When the reaction Mo((CH3)3CN)2(N(CH3)2)2* + H* → Mo((CH3)3CN)2(N(CH3)2)* + HN(CH3)2* on Mo/Si-terminated tetragonal MoSi2(110) is calculated with harmonic transition-state theory on optB88-vdW//rev-vdW-DF2 (remark: the same calculation in rev-vdW-DF2 missed its lab check on barriers), the log10 of the forward rate constant in s⁻¹ (200 °C, per site at unit coverages) is 2.3, the log10 of the forward rate constant in s⁻¹ (300 °C, per site at unit coverages) is 4.4, the log10 of the forward rate constant in s⁻¹ (400 °C, per site at unit coverages) is 5.9 and the log10 of the backward rate constant in s⁻¹ (300 °C, per site at unit coverages) is -6.0.
We ran harmonic transition-state theory on RPBE//rev-vdW-DF2 on the reaction CC(O)CC(O)O* → OC(O)CCO* + C* on Ir(100) and found that its log10 of the forward rate constant in s⁻¹ (200 °C) is 3.1, its log10 of the forward rate constant in s⁻¹ (300 °C) is 5.0, its log10 of the forward rate constant in s⁻¹ (400 °C) is 6.3 and its log10 of the backward rate constant in s⁻¹ (300 °C, per site at unit coverages) is 1.3.
When the CH3CHNCH3* → CH3CNCH3* + H* step on the (101) face of Al/Cu-terminated θ-CuAl2 is calculated with harmonic transition-state theory on RPBE//rev-vdW-DF2, the log10 of the forward rate constant in s⁻¹ (200 °C) is 7.0, the log10 of the forward rate constant in s⁻¹ (300 °C) is 8.2, the log10 of the forward rate constant in s⁻¹ (400 °C) is 9.0, the log10 of the backward rate constant in s⁻¹ (300 °C, per site at unit coverages) is 6.8 and the log10 of the reaction probability per collision from the gas (300 °C) is -8.3.
When CH3CH2I* → CH3CHI* + H* on Ru(0001) already carrying 4.9 × 10¹⁴ C2H5/cm² (surface cell area 1.02 nm²) is calculated with harmonic transition-state theory on rev-vdW-DF2 (remark: this method missed its lab check on clean surfaces' barriers; the layer has a lower arrangement that the search missed; the barrier may be too high, as the path starts above the reactants' lowest state; the layer rearranges into a higher form than its reference, and a lower one may exist; the search may have missed a lower arrangement of the layer; may be too fast, as any rise to the separated fragments isn't counted; a reactant or product has no intact minimum), the log10 of the forward rate constant in s⁻¹ (200 °C) is -2.0, the log10 of the forward rate constant in s⁻¹ (300 °C) is 0.5, the log10 of the forward rate constant in s⁻¹ (400 °C) is 2.2 and the log10 of the reaction probability per collision from the gas (300 °C, if the layer doesn't block it) is -8.9.
We ran harmonic transition-state theory on r²SCAN+rVV10//rev-vdW-DF2 on SiH3CH3_ads → SiH2CH3_ads + H_ads on silicon-terminated Mo5Si3(110) (remark: the same calculation in rev-vdW-DF2 missed its lab check on barriers; the barrier may be too low, as DFT didn't follow the whole path; it probably has a faster way to split) and found that its log10 of the forward rate constant in s⁻¹ (200 °C) is 12.6, its log10 of the forward rate constant in s⁻¹ (300 °C) is 12.7, its log10 of the forward rate constant in s⁻¹ (400 °C) is 12.7, its log10 of the backward rate constant in s⁻¹ (300 °C, per site at unit coverages) is 6.5 and its log10 of the reaction probability per collision from the gas (300 °C) is 0.0.
We ran harmonic transition-state theory on r²SCAN+rVV10//rev-vdW-DF2 on SiF4* dissociation to SiF3* + F* over F-precovered (9.6 nm⁻²), Si-terminated tetragonal WSi2(112) (surface cell area 1.24 nm²) (remark: the same calculation in rev-vdW-DF2 missed its lab check on clean surfaces' barriers; the surface itself rearranges; may include a further rebuilding of the surface) and found that its log10 of the forward rate constant in s⁻¹ (200 °C) is -13.3, its log10 of the forward rate constant in s⁻¹ (300 °C) is -9.0, its log10 of the forward rate constant in s⁻¹ (400 °C) is -6.0 and its log10 of the reaction probability per collision from the gas (300 °C, if the layer doesn't block it) is -20.9.
When dissociation of adsorbed Al(CH3)2Cl into Al(CH3)2* and Cl* on Al-terminated Al3Ti(110) bearing 3.6 CH3CH(CH3)O per nm² (surface cell area 1.4 nm²) is calculated with harmonic transition-state theory on rev-vdW-DF2 (remark: this method missed its lab check on clean surfaces' barriers; the layer rearranges into a higher form than its reference, and a lower one may exist; an adsorbed state may be short-lived; the saddle has no imaginary mode on a rigid slab; may be too fast, as any rise to the separated fragments isn't counted), the log10 of the forward rate constant in s⁻¹ (200 °C) is 6.6, the log10 of the forward rate constant in s⁻¹ (300 °C) is 7.6 and the log10 of the forward rate constant in s⁻¹ (400 °C) is 8.2.
When the reaction CoH(PF3)4* → CoH(PF3)3* + PF3* on Si-terminated CoSi2(111) precovered with 16.1 Si per nm² (1.49 nm² cell) is calculated with harmonic transition-state theory on optB88-vdW//rev-vdW-DF2 (remark: the same calculation in rev-vdW-DF2 missed its lab check on clean surfaces' barriers; the barrier may be too high, as the path starts above the reactants' lowest state; the saddle is mainly another motion than the bond's breaking; may be too fast, as any rise to the separated fragments isn't counted), the log10 of the forward rate constant in s⁻¹ (200 °C) is 2.3, the log10 of the forward rate constant in s⁻¹ (300 °C) is 3.9, the log10 of the forward rate constant in s⁻¹ (400 °C) is 5.0 and the log10 of the reaction probability per collision from the gas (300 °C) is -7.9.
We ran harmonic transition-state theory on RPBE//rev-vdW-DF2 on the reaction Sc(CH3)Cp2* + H* → ScCp2* + CH4* on Al/Sc-terminated Al3Sc(111) (remark: an adsorbate's ring lies on the surface, and has nearly left its metal; the barrier may be far too high, as the path may not begin at the reactant's lowest pose) and found that its log10 of the forward rate constant in s⁻¹ (200 °C, per site at unit coverages) is 4.8, its log10 of the forward rate constant in s⁻¹ (300 °C, per site at unit coverages) is 6.5 and its log10 of the forward rate constant in s⁻¹ (400 °C, per site at unit coverages) is 7.6.
When Al(C2H5)2F(a) → Al(C2H5)F(a) + C2H5(a) at the Al-terminated NiAl(100) surface is calculated with harmonic transition-state theory on rev-vdW-DF2 (remark: this method missed its lab check on barriers; no saddle, as the path falls straight to the products), the log10 of the forward rate constant in s⁻¹ (200 °C) is 13.0, the log10 of the forward rate constant in s⁻¹ (300 °C) is 13.1, the log10 of the forward rate constant in s⁻¹ (400 °C) is 13.0, the log10 of the backward rate constant in s⁻¹ (300 °C, per site at unit coverages) is 7.3 and the log10 of the reaction probability per collision from the gas (300 °C) is 0.0.
We ran harmonic transition-state theory on RPBE//rev-vdW-DF2 on the bond-breaking step that turns adsorbed SiClI2 into adsorbed SiI2 plus chlorine adatom on Si/Ti-terminated Ti5Si3(0001) (remark: the program warned about an electronic state; an earlier saddle may be higher; further bonds break past the saddle) and found that its log10 of the forward rate constant in s⁻¹ (200 °C) is 8.5, its log10 of the forward rate constant in s⁻¹ (300 °C) is 9.2, its log10 of the forward rate constant in s⁻¹ (400 °C) is 9.7 and its log10 of the backward rate constant in s⁻¹ (300 °C, per site at unit coverages) is -2.3.
We ran harmonic transition-state theory on RPBE//rev-vdW-DF2 on CH2CHN(CH2)CH2(a) → CH2CHNCH2(a) + CH2(a) at the Al-terminated Ni2Al3(10-11) surface and found that its log10 of the forward rate constant in s⁻¹ (200 °C) is -1.5, its log10 of the forward rate constant in s⁻¹ (300 °C) is 1.2, its log10 of the forward rate constant in s⁻¹ (400 °C) is 3.1 and its log10 of the backward rate constant in s⁻¹ (300 °C, per site at unit coverages) is -9.5.